DFT results

We ran r2SCAN meta-GGA on the neutral Ba(Pb) defect (site 1 of 2) in monoclinic Ti3Pb2BaO9 [Pm] (30-atom cell, μi = μi(pure element)) and found that its formation energy is -4.33 eV. We ran HISS on the (110) surface of Rh3Co7 [Amm2] (7.8 Å film) and found that its magnetic moment is 1.69 μB/atom. We ran DFT-LDA on W substituting for Ge in α-quartz GeO2 [P3121] (1 in 9) and found that its cell spin magnetic moment is 1.926 Bohr magnetons and its maximum local spin moment is 1.336 Bohr magnetons. When tetragonal GaIr5Mg2B2 [P4/mbm] is calculated with mBEEF, the electronic DOS in a window of about ±0.4 eV centered on the Fermi energy is 0.289 states/eV per atom. We ran vdW-DF3-opt2 on the rhombohedral Al2IrLa (11-20) surface [R3m] (film thickness 10.9 Å) and found that its electronic DOS in a window of about ±0.2 eV centered on the Fermi energy is 0.570 states/eV per atom. When a (110)-oriented film of CuMoZr2 (t ≈ 7 Å, outermost Cu atoms replaced with Au) is calculated with DFT-LDA, the electronic DOS in a window of about ±0.2 eV centered on the Fermi energy is 1.064 states/eV per atom. When a 2D form of monoclinic MoWTaSe6 [Cm] (1-layer-thick film) is calculated with rVV10, the cleaving energy is 0.50 J m-2. When Nb4NiAs [P4/mcc] is calculated with r2SCAN meta-GGA, the a is 6.228 angstrom and the cell length c is 5.046 angstrom.